formula	space group	case	functional	remark	intrinsic resistivity at 300 K [micro-ohm cm]	experimental value
Ta₃Zr₂CN₄	P3m1, No. 156	-	PBEsol	-	39	-
SrScIn	P4/nmm, No. 129	-	PBEsol	doubtful	88	-
Cu	Fm3̄m, No. 225	+1.5% biaxial strain in the (110) plane	r2SCAN	-	2	unstrained Cu (Fm-3m): resistivity = 1.724 μΩ cm (293 K, drawn)
RuCoGaGe	F4̄3m, No. 216	-	r2SCAN	-	21	-
BaNbO3	Cmmm	on the lattice of SrNbO3	PBEsol	-	7	-
MoGeSi	Cmmm, No. 65	-	PBEsol	-	19	-
Y₃PtZn₃Si₂	P6̄2m, No. 189	-	r2SCAN	-	67	-
NbZn₂Mg	P4/mmm, No. 123	-	r2SCAN	-	15	-
Ni₂CuGa	I4̄m2, No. 119	-	r2SCAN	-	7	-
SrPdZnGa	R3m, No. 160	-	PBEsol	-	29	-
Zr₄CN₃	P3̄m1, No. 164	-	r2SCAN	-	25	-
TiV₂CN₂	P3̄m1, No. 164	-	PBEsol	doubtful	57	-
CaZn₃Ge	P4mm, No. 99	-	r2SCAN	-	17	-
PtAl3	P-3m1	-	PBEsol	-	11	-
WMo₅	P3̄m1, No. 164	-	PBEsol	-	6	-
AuInSn	P2/m, No. 10	-	PBEsol	-	21	-
Sc3Zn2Cd	P4/mmm	-	PBEsol	-	32	-
Hf₄AuGaN₂	P6̄m2, No. 187	-	PBEsol	-	30	-
Mg₃Pt₂Ag	P4/mmm, No. 123	-	PBEsol	-	4	-
VTa₄	R3̄m, No. 166	-	r2SCAN	-	26	-
Sc₃S₂	R3̄m, No. 166	+1.2% uniaxial strain along [0001]	PBEsol	-	88	-
SrAg4In	F-43m	-	r2SCAN	-	22	-
HfTaZn	Fmmm, No. 69	-	r2SCAN	-	51	-
CuAl5	P4/mmm	-	r2SCAN	-	4	-
Ag3In	P63/mmc	on the lattice of Pd3In	r2SCAN	-	4	-
Ti₂ZnGa₃	R3̄m, No. 166	-	PBEsol	-	33	-
Hf2As3S	P4mm	-	PBEsol	-	19	-
CaY₂Al₉	R3̄m, No. 166	-	PBEsol	-	35	-
WMo₅C₆	P6̄m2, No. 187	-	r2SCAN	-	9	-
V₅W₃	Cmmm, No. 65	-	PBEsol	-	13	-
Ti₆AuTe₂	P6̄2m, No. 189	-	r2SCAN	-	61	-
Nb₃CoAl₃Si₂	P6̄2m, No. 189	-	PBEsol	-	45	-